| formula | theory | remark | result | observed |
|---|---|---|---|---|
| orthorhombic Ag₃Sn (021) on cubic Ba₂MgWO₆ (111) | r2SCAN+rVV10 | this method failed a lab check: work of separation | W_sep 0.95 J/m2 | - |
| cubic Tl₂PtCl₆ (111)/InSe (0001) (P-6m2) heterointerface | r2SCAN+rVV10 with HSE06 band edges | - | valence band lineup (film measured from the substrate) -1.66 eV; conduction band lineup (film measured from the substrate) -0.20 eV | - |
| LaSi₂–Ga₂AsSb (001) interface | r2SCAN with HSE06 band edges | this method failed a lab check: a barrier's change between two contacts on one III–V crystal; this method failed a lab check: a barrier's change between two nitrides or other such compounds on Si or Ge | electron barrier height 0.00 eV; hole barrier height 0.42 eV | - |
| crystalline TaTi/amorphous HfSiO₄ interface, with 2 O/nm² at the interface | r2SCAN with HSE06 band edges | a learned potential made the glass; doubtful | hole barrier height 4.58 eV | - |
| interface of Cd₀.₈₁₂₅Mg₀.₁₈₇₅S₀.₁₂₅Se₀.₈₇₅ with CdSe₀.₉₃₇₅Te₀.₀₆₂₅ (substrate: ZnTe(110)) | HSE06 + SOC | - | conduction band lineup (second layer measured from the first layer) -0.157 eV; valence band lineup (first layer measured from the second layer) -0.302 eV; calculated band gap of the first layer 1.758 eV; calculated band gap of the second layer 1.298 eV | - |
| cubic PbTe (100)/cubic Ge (100) heterointerface | HSE06 | this method missed its lab check | valence band lineup (film measured from the substrate) -0.83 eV; conduction band lineup (film measured from the substrate) -1.17 eV | the interface of Ge with PbTe: valence band offset 0.35 eV (in size, (110) face, amorphous Ge overlayer, staggered gaps, photoemission) |
| ErAs on H-terminated diamond(111) | r2SCAN | - | interfacial energy γ 1.10 J/m2 | - |
| I4/m Nb5Te4(110) on Pnnm InS(010) | r2SCAN+rVV10 | - | shortest nearest-neighbor distance across the interface 2.52 Å; interface dipole -1.73 eV | - |